First-principles data

Crystal	Symmetry	System	Theory	Remark	net atomic charge of Au from Bader analysis, defect charge state +3 [e]	net atomic charge of Au from Bader analysis, defect charge state +2 [e]
rutile MgF₂	P4₂/mnm, tetragonal	interstitial Au	r²SCAN	the guest may have taken a host atom's site	1.57	1.17